Simulation summary

- the transition state of the gas-phase oxidative addition RhCl3 + Cl2 → RhCl5, triplet path: ωB97X-D3(BJ) Cl···Cl distance (breaking bond) 2.20 Å, Mayer bond order of the breaking Cl-Cl bond 0.76, interatomic distance of the shorter forming Rh-Cl bond 2.29 Å, Mayer bond index of the shorter forming Rh–Cl bond 0.67, Rh-Cl bond distance, longer forming bond 2.45 Å, longer forming Rh-Cl bond, Mayer bond order 0.50